Simulation summary

Q: What does r²SCAN+rVV10 give for K4GaCl5 (#87)?
A: The conduction-band effective mass along c is 0.23 mₑ.

Q: What does r2SCAN give for Rb3Sc(AsO4)2 (#164)?
A: The effective mass of conduction electrons within the a–b plane is 0.54 mₑ and the conduction-band effective mass along c is 1.2 mₑ.

Task: estimate the r²SCAN+U result for NbV3(PO4)6 (#1).
Answer: electron effective mass at 9° from the c axis 13 mₑ and m_e* at 25° from [011] 41 mₑ

Task: estimate the r²SCAN+U result for V5W3O20 (#1).
Answer: electron effective mass at 8° from the b axis 14 mₑ and electron effective mass in a direction tilted 9 degrees from the a axis 26 mₑ